## monoclinic ZrO2 in P2_1/c, no. 14, substitutional cobalt impurity at the zirconium site, charge +2, spin 5/2, about C1 symmetry, nucleus: Zr with 7 O at 2.02 to 2.28 Å, 3.93 Å from the atom with the most spin
hybrid DFT (HSE06) results
remark: hardly checked against measurements for such a metal; a lower, rearranged state exists; the ground state is unsure; the isotropic part lacks core polarization
⁹¹Zr dipolar hyperfine term T (A∥ = a_iso + 2T): -0.14 MHz

## ZrHfO4 in Pc, no. 7, substitutional scandium impurity at the hafnium site complexed with an oxygen monovacancy, polar orthorhombic phase, Hf and Zr in alternate (001) planes, charge 0, spin 1/2, on the O site with 2 Hf and 1 Zr at a mean 2.11 Å, about C1 symmetry, nucleus: Zr with 7 O at 2.04 to 2.28 Å, 3.54 Å from the atom with the most spin
PBEsol on HSE06 geometries results
remark: the isotropic part lacks core polarization
⁹¹Zr dipolar hyperfine term T (A∥ = a_iso + 2T): -0.56 MHz